Calculated properties

Q: What does HSE06 give for the Cu_In defect in cubic In2O3 (charge +1, spin 3/2, on the In site with 6 O at a mean 2.18 Å, about C1 symmetry, nucleus: In with 5 O at 2.09 to 2.18 Å, 3.49 Å from the atom with the most spin) (remark: the ground state is unsure)?
A: The e²Qq/h of ¹¹⁵In is -143 MHz, the nuclear quadrupole coupling asymmetry η is 0.87, the spin-up minus spin-down electron count in the atom's Voronoi cell is -0.007 electrons, the integrated s spin density inside the atomic PAW sphere is -0.010 electrons, the l = 1 component of the spin population in the atom's PAW sphere is -0.009 electrons and the N_d↑ − N_d↓ in the atom's PAW sphere is 0.008 electrons.